DFT results

intermediate of the gas-phase oxidative addition Ir(Me-amd)(CO) + CH4 → IrH(Me-amd)(CH3)(CO), singlet, with both the old and the new bonds; Me-amd: N,N'-dimethylacetamidinate; PW6B95-D3(BJ)//ωB97X-D3(BJ) (remark: not checked against measurements); H − H(separated reactants) at 298 K -64.8 kJ mol⁻¹
amorphous In-Ga-Zn-O (In:Ga:Zn = 2:3:1), In atom (bonded to 6 O; 3.57 Å from the defect) at interstitial H (charge -1; as H on metal; nearest metals Ga at 1.5 Å, Ga at 2.5 Å, Ga at 2.7 Å, In at 2.9 Å and In at 3.2 Å); r²SCAN (remark: such values missed their lab check, which had only other elements; a learned potential made the glass; usually not the lowest form at this charge); ¹¹⁵In nuclear quadrupole coupling constant (C_Q) -137 MHz; electric-field-gradient (EFG) asymmetry η 0.73
tantalum (Im-3m, #229), Zr solute substituting for Ta at the 71° mixed dislocation with Burgers vector 1/2⟨111⟩, slip vector 1/2⟨111⟩ on (110), line sense along ⟨111⟩, one defect per 8.5 Å of dislocation length; GGA-PBEsol; bulk value of the shortest Zr bond length 2.88 Å; Löwdin atomic charge on Zr (bulk) -0.04 e
adsorbate-free (111) surface of CoSi2 with Si/Co/Si as its top three atomic layers, surface Si atom (bonded to 3 Co and 2 Si, and to I and Hf of the adsorbate; level with the adsorbate-free surface's top heavy atom; one of 2 alike) beside reacted HfI4 (split into HfI3 (on Co and Si) and I (on Co and Si)), adsorption density 0.91 nm⁻²; r²SCAN on r²SCAN+rVV10 geometries (remark: other products may be lower); Bader atomic charge q(Si) in the electronic ground state 0.41 e; Bader charge of Si with the core hole (hole charge included) -0.46 e
(101)-oriented alpha-cristobalite SiO2 with 4.9 Q3 Si-OH surface sites per nm², band of the Mo-O stretch of O bonded to Mo (one mode per cell) at the reacting site before the step O-MoOCl3* + H2S → O-MoOCl2(SH)* + HCl (earlier: MoOCl4 binds at O-H and loses Cl as HCl), computational cell 1.6 nm² in area; r²SCAN+rVV10; average bond length for the stretching mode 1.652 Å; Cartesian interatomic force constant along the bond 55.6 eV/Å²
Ir(MeCp)(cod) adsorbed on Ir(211) precovered with 7.7 CO per nm², 1.82 nm² cell, cod: 1,5-cyclooctadiene; rev-vdW-DF2; net adsorbate charge (Bader partitioning of the electron density) 0.52 e; adsorption-induced work function change -1.57 eV; upper end of the adsorbate's harmonic vibrational spectrum 3159 1/cm
interstitial Rh in amorphous SrTiO3, average of the lowest-energy sites of the cells; HSE06 on r²SCAN geometries (remark: not checked against measurements; a learned potential made the glass); ε(3+/2+) − E_v 1.92 eV; ε(2+/1+) − E_v 2.18 eV; ε(1+/1−) − E_v 3.62 eV
wurtzite GaN (P63mc), Mn on Ga's site next to interstitial N, in its lowest form at each charge; DD-r²SCAN (remark: not checked against measurements); ε(0/1−) − E_v 2.60 eV; pressure coefficient of the energy separation from the VBM up to the (0/-1) level -4 meV/GPa; shift per unit pressure of the (0/-1) trap depth measured from the conduction band edge, E_C − E_T 42 meV/GPa
bare Cu2O(111), C atom (bonded to 3 H and Si; one of 3 alike) of intact adsorbed SiMe3(NMe2), coverage 0.81 per nm²; PBEsol ΔSCF on r²SCAN+rVV10 geometries (remark: not checked against measurements; another termination may be more stable; the surface is metastable, as it has a lower form); binding-energy offset of the C 1s XPS peak from that of C bonded to 3 H and one Si in gas-phase N-(trimethylsilyl)dimethylamine -0.28 eV
water attack on cluster-modeled Sc2O3 (ScF2(H2O)-OSc(OH)2(H2O)) with Sc-O bond rupture in aqueous solution, model with 3 extra explicit waters, bond hydrolysis in pure water; LC-ωPBE-D3(BJ)/SMD//B3LYP-D4 (remark: this method missed its lab check; the metal has fewer neighbors than in many solids, so may react far more easily than its film; the metal may hold too few waters; ωB97M-V's barriers on metals are below measured ones; forms with a further bridge, which can be much lower, were left out); Δ‡G at 25 °C (greatest increase from the reactants or any preceding local minimum) 45.8 kJ mol⁻¹; log10 of the Eyring rate constant per bond (s⁻¹) in pure water at 25 °C 4.8
transfer of one hydrogen atom from CH3CH2I* to the surface, leaving CH2CH2I*, on Ru(0001) initially covered with 1.9 Cp rings/nm², slab area 1.59 × 10⁻¹⁴ cm² per cell; optB88-vdW//rev-vdW-DF2 (remark: the same calculation in rev-vdW-DF2 missed its lab check on clean surfaces' barriers; any barrier to entering the layer is left out; the saddle is mainly another motion than the bond's breaking; a reactant or product has no intact minimum; further bonds break past the saddle); transition-state energy relative to the gas-phase reactant -1.12 eV
amorphous HfO2 between Ti3AlC(001) electrodes, O atom (bonded to 1 Ti at 2.04 Å and 2 Hf at 2.04 to 2.08 Å; 2.4 Å from the defect's centre; 2.2 Å into the amorphous HfO2 from the electrode's outer plane) at interstitial H (0.9 Å outside the electrode's outer plane) in a stack; PBEsol ΔSCF on r²SCAN geometries (remark: atoms' shifts narrowly missed their lab check; one small model of the interface; the stack's own moments are left out); O 1s chemical shift relative to the same atom in the absence of the defect -0.15 eV; contribution of initial-state effects to the oxygen 1s XPS shift compared with the same atom without the defect -0.19 eV; final-state component of the O 1s CLS vs. the same atom in the defect-free cell 0.04 eV
a-Si2N2O slab carrying 1.7 NH2, 3.4 OH and 3.4 NH per nm² of surface, etch step (*NH)2(*O)SiF + HF(g) → (*NH)2SiF2 + *OH (HF breaking the Si-O back bond, with a neighbouring group of the surface as the proton's relay), on the Si atom starting with Si–F (1.59 Å), Si–O (1.64 Å) and Si–N (1.69, 1.71 Å) bonds, rupture of the 1.64 Å bond, 1.18 nm² per cell; transition-state theory on rev-vdW-DF2//r²SCAN+rVV10 (remark: r2SCAN+rVV10 missed its lab check on barriers; its edge-sharing tetrahedra may be unusually reactive; one patch of a glass that a learned potential made; one site of one small amorphous model; the surface is metastable, as it has a lower form); log10(r/s⁻¹) for barrier crossing per vacant site from the gas at 1 Torr and 250 °C -2.8; log10(r/s⁻¹) for barrier crossing per vacant site from the gas at 1 Torr and 600 °C -0.3; log10 of the rate constant in s⁻¹ for reaction from the adsorbed state at 25 °C -12.4; log10 of the rate constant in s⁻¹ for reaction from the adsorbed state at 250 °C -1.2; log10 of the rate constant in s⁻¹ for reaction from the adsorbed state at 600 °C 4.8
amorphous Ga-Zn oxide (Ga:Zn = 1:5), O atom (neighbours Ga at 1.84 Å (which has 4 O), Zn at 1.98 Å (4 O), Zn at 2.00 Å (4 O)), defect-free, quenched sample 7, 1 eV broadening, energy scale calibrated to ZnO's measured peak; r²SCAN with a full core hole (remark: not checked against measurements; a learned potential made the glass); O K-edge absorption cross section at the 1st of 2 peaks 1.12 Mb; cross section at the 2nd of 2 maxima in the O K-edge NEXAFS 0.45 Mb
surface-fluorinated monoclinic ZrO2(-111) (F coverage: 18.0 atoms/nm²), reaction Zr(SCH3)3* + F* → Zr vacancy + ZrF(SCH3)3(g) at a top Zr atom (originally bonded to 6 F; already out on the surface, 6.4 Å from its lattice site), rebuilt surface, 1.33 nm² simulation cell; RPBE//r²SCAN+rVV10 (remark: not checked against measurements; a state may be metastable; includes a rearrangement of the surface; the surface has many rebuilt forms, and lower ones may exist; the surface is metastable, as it has a lower form); etch product desorption energy 0.43 eV
TiN(111) with 1 ML O in the next-layer N positions and H on one third of the O, band of the antisymmetric Ti-O stretch of OH bonded to three Ti (mixed with the antisymmetric Ti-O stretch of O bonded to Mo and three Ti; 5 modes per cell) at the reacting site after the step O-H* + MoO2Cl2 → O-MoO2Cl* + HCl, computational cell 0.9 nm² in area; r²SCAN+rVV10 (remark: not checked against measurements; an idealized termination; the product may have lower forms; less sure, as it couples to atoms that were held); infrared intensity per cell for polarization perpendicular to the surface 0.3 km/mol
amorphous indium zinc oxide (In:Zn = 2:1 in atomic ratio) with interstitial hydrogen, mean across sites; r²SCAN + transition-state theory (remark: a learned potential made the glass; not checked against measurements; leaves out hops that are too fast for the theory, which lowers the mean); log10 of the proton hop rate (s⁻¹) to another O, lowest-barrier hop, charge state +1, 400 °C 8.3
4H-silicon carbide (P63mc, #186), (F_C + Mg_Si) complex, lowest-energy configuration for each charge state; HSE (remark: not checked against measurements); lowest eigenvalue of the elastic dipole tensor in charge state +1, with the Fermi level at the VBM (positive for lattice expansion) 9.8 eV; intermediate principal component of the defect elastic dipole in charge state +1, Fermi energy at the valence-band maximum, positive for a defect that expands the host 12.7 eV; largest principal elastic dipole component, q = +1, Fermi level referenced to and set at the VBM (positive sign for lattice dilation) 16.8 eV
bare Rh(111), reaction Et* → CH2=CH2* + H* (ligand's decomposition on a metal; following C2H6 → Et* + H), 0.99 nm² cell; r²SCAN+rVV10 (remark: not checked against measurements; r2SCAN+rVV10's magnetism here may be an artefact); E_rxn -0.29 eV; ΔE_r to the product at the lowest-energy site found -0.43 eV
H3O⁺-mediated Hf–O bond hydrolysis in Hf(OH)3–OHf(OH)3 (HfO2 cluster model) in aqueous solution, hydrolysis in 1 M etchant with 6 extra explicit solvent waters; B3LYP-D4/C-PCM (remark: this method missed its lab check; the metal has fewer neighbors than in many solids, so may react far more easily than its film; the metal may hold too few waters; ωB97M-V's barriers on metals are below measured ones; forms with a further bridge, which can be much lower, were left out); rise in G at 25 °C evaluated between the same two points as the ωB97M-V barrier 72.3 kJ mol⁻¹
bare Ag(111), ordered monolayer of the phosphonic acid C4H11O3P (R-PO(OH)2 → RPO3* + H2, R = butyl), 3.47 molecules per nm², 1 per cell; r²SCAN+rVV10 on rev-vdW-DF2 geometries (remark: not checked against measurements); energy of reaction per attached molecule starting from the unfunctionalised substrate and the gas (negative if downhill) -0.50 eV; work function of the bare surface 4.51 eV
an O vacancy near the interface of orthorhombic HfO2(100) on amorphous Al2O3, 1.3 Å into the amorphous Al2O3 from interface 1, at a site bonded to 3 Al, Fermi level at the VBM of orthorhombic HfO2, against O2 molecules; r²SCAN (remark: one site in one model; includes a wider rearrangement of the stack; not converged with the cell's size; a lower structure may be missing; not checked against measurements); E_f (q = +2) 0.54 eV
hydroxylated α-phase Al2O3(0001) at 15.3 bridging OH per nm², reaction O-H* + (O)2Ti(OiPr)2* → (O)3Ti(OiPr)* + iPrOH (later ligand exchange; following O-H* + Ti(OiPr)4 → O-Ti(OiPr)3* + iPrOH and then O-H* + O-Ti(OiPr)3* → (O)2Ti(OiPr)2* + iPrOH; the grafted Ti is bonded to two O and one OH of the surface), simulation box cross-sectional area: 1.37 nm2; RPBE//r²SCAN+rVV10 (remark: r2SCAN+rVV10 missed its lab check on barriers); activation energy, taken as the largest minimum-to-saddle rise 0.44 eV; reverse activation barrier E_a,r with respect to the adsorbed products 0.20 eV; maximum rise in energy from any state to a later one on the full reaction and desorption profile 0.44 eV
clean AlN(11-20), reaction C3H8(g) → CH(CH3)2* + H* (dissociative adsorption; CH(CH3)2 goes to the Al atom and H to the N atom) at two bonded surface atoms (bare Al and bare N), 1.07 nm² cell; r²SCAN+rVV10; outward dipole moment of the cell at the transition state relative to the unreacted surface 0.01 e Å; Δμ_z (outward), adsorbed-product state minus pre-step surface -0.07 e Å